Computed values

Crystal, Space group, System, Theory, Remark, Result
Al2Zn3Te6, R3, -, DFT (PBEsol), -, volume 29.5 Å^3/atom
NiHf2Si2, P4/mbm, "neutral antisite Ni on the Si sublattice, 30-atom simulation cell, with respect to the elemental phases", hybrid DFT (HSE06), doubtful: it includes the strain energy of another functional's geometry, defect formation enthalpy ΔHf 0.86 eV